DFT results

Compound; Symmetry; Case; Method; Remark; Result
triclinic ordered GeSe0.25S0.75; P-1; fluorine replacing sulfur, ordered-alloy cell, site 2i, Ge coordination number 3, mean interatomic distance to these Ge atoms 2.44 Å; r²SCAN+rVV10 with HSE06 band edges; "such peaks were too low in GaN; this method missed its lab check on levels"; emission peak energy for radiative electron capture in charge state 0 0.63 eV
α-Al2O3; R-3c; Tc on Al's site, charge +1, spin 3/2, about C3 symmetry, nucleus: Al with 6 O at 1.85 to 1.98 Å, 3.52 Å from the atom with the most spin, mean of 3 alike; HSE06; the isotropic part lacks core polarization; "smallest-magnitude principal component of A(²⁷Al) 1.78 MHz; aluminum-27 A-tensor principal value ranked second by magnitude 1.85 MHz; aluminum-27 A-tensor principal value with the largest magnitude 3.64 MHz"